According to DD-PBE0 on HSE06 geometries, an Au–Ga defect pair (Au(Si)–Ga(Si)) in diamond cubic Si (charge +1, spin 1/2, about Cs symmetry, nucleus: Si with 3 Si at 2.34 to 2.37 Å and 1 Ga at 2.39 Å, 6.12 Å from the atom with the most spin) (remark: the isotropic part lacks core polarization) has an isotropic ²⁹Si hyperfine coupling a of -12.8 MHz and an axial ²⁹Si hyperfine coupling b (A∥ = a + 2b) of -4.92 MHz. According to r²SCAN on HSE06 geometries, an Au dopant on a Si site (Au(Si)) in 3C-SiC (3C polytype, charge -1, spin 1, about C3v symmetry, nucleus: Si with 4 C at 1.82 to 1.90 Å, 3.06 Å from the atom with the most spin, mean of 3 alike) (remark: the ground state is unsure; the isotropic part lacks core polarization) has an isotropic ²⁹Si hyperfine coupling a of -6.07 MHz and an axial ²⁹Si hyperfine coupling b (A∥ = a + 2b) of -0.49 MHz.